bromellite (BeO), vacancy-B pair (Va_O–B_Be), charge +1, C3v symmetry, atom: the defect's B, with 3 O as neighbours by RPBE at r²SCAN's lattice → ωE (stiffest axis, all other atoms clamped) 733 cm⁻¹